HSE gives NpK₃Rb₂O₆ (C2/m, no. 12) a theoretical E_g of 3.33 eV.

r²SCAN+U predicts that Cr₂NiGeO₆ (R3, no. 146) has a theoretical E_g of 2.95 eV.

r²SCAN gives Au₄Cu₄Pd₅ (I4/m, no. 87) a theoretical E_g of 0.00 eV.

r²SCAN+rVV10 predicts that K₄P₂S₆ (P2₁/c, no. 14) has a theoretical E_g of 3.37 eV.

HSE gives GaAcIO₆ (P312, no. 149) a theoretical E_g of 0.51 eV.

r²SCAN predicts that TiYSbO₆ (P312, no. 149) has a theoretical E_g of 3.40 eV.

HSE predicts that Sr₂SbAs₂ (P4/mbm, no. 127) has a theoretical E_g of 0.00 eV.

HSE gives YSF (yttrium sulfofluoride) (C2/m, no. 12) a theoretical E_g of 3.93 eV.

r²SCAN+rVV10 predicts that NpNaBr₄ (Imma, no. 74) has a theoretical E_g of 1.69 eV.

r²SCAN+rVV10 gives ZrBr₄ (zirconium(IV) bromide) (C2/c, no. 15) a theoretical E_g of 2.91 eV.

r²SCAN+rVV10 predicts that PuCe₃Rb₃S₈ (R3̄m, no. 166) has a theoretical E_g of 0.00 eV.

HSE predicts that In₂CeTlBr₆ (R3, no. 146) has a theoretical E_g of 3.85 eV.

HSE gives PuLi₂Rb₂O₆ (R3̄m, no. 166) a theoretical E_g of 2.49 eV.

HSE predicts that CrNa₂CsS₄ (I4̄2m, no. 121) has a theoretical E_g of 1.52 eV.

HSE predicts that Y2GeCl2 (R-3m) has a theoretical E_g of 0.49 eV.

HSE gives Ta₂TiRa₃O₉ (P1̄, no. 2) a theoretical E_g of 0.70 eV.